SiO2(101) (α-cristobalite, 4.9 single silanols/nm²), band of the Si-O stretch of OH bonded to Si (mixed with the motion of the slab's own bonds; the lower in wavenumber of 2 such; 2 modes per cell) at the reacting site after the step O-H* + Si(nPr)(OMe)3 → O-Si(nPr)(OMe)2* + MeOH, cell covering 1.6 square nanometres by GGA-PBEsol (remark: the product may have lower forms) => average length of the stretching bonds 1.640 Å
zincblende ZnS(110) surface with one H2S adsorbed per surface Zn atom and 1/3 of the molecules dissociated to SH + H, band of the S-H stretch of hydrogen-bonded SH2 bonded to Zn (the higher in wavenumber of 2 such; one mode per cell) at the reacting site before the step S-H* + MoO2Cl2 → S-MoO2Cl* + HCl, cell covering 1.2 square nanometres by rev-vdW-DF2 => average length of the stretching bonds 1.391 Å
amorphous Al2O3 surface with 7.2 OH groups per nm², band of the O-H stretch of OH bonded to Al and Hf (one mode per cell) at the reacting site after the step O-H* + HfCl4 → O-HfCl3* + HCl, cell covering 1.1 square nanometres by GGA-PBEsol (remark: one small patch, and a learned potential made the glass; other bonds also changed, which the equation doesn't show; the product may have lower forms) => average length of the stretching bonds 0.970 Å
clean (0001) surface of ruthenium, band of the Ru-C stretch of C bonded to O and Ru (one mode per cell) at the reacting site after the step CoCp(CO)2 → Co(C5H5)(CO)* + CO*, cell covering 1.0 square nanometres by r2SCAN+rVV10 (remark: the product may have lower forms) => average length of the stretching bonds 1.872 Å, longitudinal Cartesian force constant between the bonded atoms 11.7 eV/Å²